Calculated properties

According to transition-state theory on HSE06-D3(BJ)//r2SCAN+rVV10, the reaction Si3H8(g) → SiH(SiH3)2* + H* (dissociative adsorption) at the two atoms of the upper terrace's last dimer (bare Si and bare Si) on clean vicinal Si(001)-2×1 with rebonded SB steps (4.73 nm² cell) (remark: r2SCAN+rVV10 missed its lab check on barriers; the steps were kept buckled, though a level form with spins is lower in some methods) has a log10 k_ads→TS (k in s⁻¹) at 800 °C of 10.0 and a log10 k_ads→TS (k in s⁻¹) at 1000 °C of 10.4. According to ωB97M-V//ωB97X-D3(BJ), the gas-phase dissociative electron attachment e⁻ + MoCl2Br3 → MoClBr3 + Cl⁻ (remark: not checked against measurements) has a thermochemical threshold at 0 K of -1.92 eV.